DFT results

an isolated slab with 6 metal-atom layers built from bulk P42/nmc HfO2 in the (101) orientation (indexed on a 3.6 × 3.6 × 5.2 Å cell, 1×2 cell, bare, doped with 1 Si for Hf per 89 Å² cell, dopants in the middle layers) was studied in r2SCAN+rVV10 (remark: not checked against measurements), where its avg. effective CN of Si equals 4.0, its mean silicon bond length ⟨d⟩ equals 1.683 Å, its average Bader charge on the silicon atoms equals 3.20 e and its mean change in the vectors of bonds distant from the dopant sites equals 0.13 Å.
an isolated slab with 6 metal-atom layers built from bulk ferroelectric Pca21 Hf0.5Zr0.5O2 in the (100) orientation (polar axis c, Hf and Zr in alternate planes, 1×2 cell, bare, doped with 1 Si for Hf per 51 Å² cell, dopants in the outermost cation layer at the face with the lower vacuum level before doping) was studied in r2SCAN+rVV10 (remark: not checked against measurements; the doped film is only metastable), where its avg. effective CN of Si equals 4.0, its mean silicon bond length ⟨d⟩ equals 1.672 Å, its average Bader charge on the silicon atoms equals 3.18 e and its mean change in the vectors of bonds distant from the dopant sites equals 0.02 Å.